Computed values

r²SCAN predicts that an O vacancy with 2 N in place of 2 O beside it near the interface of SiO2 on the polar faces of GaN (0.7 Å into amorphous SiO<sub>2</sub> from interface 1 (Ga face, (0001), of GaN)) (remark: one site in one model; the defect moves or rebonds away from this site; includes a wider rearrangement of the stack; the same calculation in HSE06 missed its lab check) has a transition level above valence band of GaN (+1/0) of 0.65 eV.

TASK predicts that an Si2=N• dangling bond near the Si<sub>3</sub>N<sub>4</sub>/polar GaN interfaces (1.8 Å into amorphous Si<sub>3</sub>N<sub>4</sub> from interface 2 (N face, (000-1), of GaN)) (remark: one site in one model; the glass itself may hold the carrier; the same calculation in HSE06 missed its lab check) has a transition level above valence band of GaN (0/-1) of 0.98 eV.

HISS predicts that a near-interface V_N–O defect in the Al<sub>2</sub>SiO<sub>5</sub>/GaN(0001) stack (Ga-face GaN(0001)/Al<sub>2</sub>SiO<sub>5</sub>, interface no. 1, 1.5 Å on the GaN side) (remark: one site in one model; one charge is only metastable; the same calculation in HSE06 missed its lab check) has a transition level above valence band of GaN (+1/0) of 4.25 eV and a transition level above valence band of GaN (+1/-1) of 4.12 eV.